Simulation summary

When NO adsorbed on Ir(111) precovered with 1.9 (Cp) per nm² (1.61 nm² cell) is calculated with rev-vdW-DF2 (remark: the layer has a lower arrangement that the search missed), the shortest bond from adsorbate N to surface Ir is 2.06 Å and the N-O bond length within the adsorbate is 1.23 Å.